DFT results

With r2SCAN, we obtain for Tb2PBr2 in #164 a bulk modulus B of 23 GPa.
Calculations on NaMgMn2GeAs in P4mm with r2SCAN yield a bulk modulus B of 54 GPa.
With r2SCAN, we obtain for AuCs2PO4 in #12 a bulk modulus B of 21 GPa.
Calculations on Hg4NiAs4P6 in #216 with r²SCAN+rVV10 yield a bulk modulus B of 78 GPa.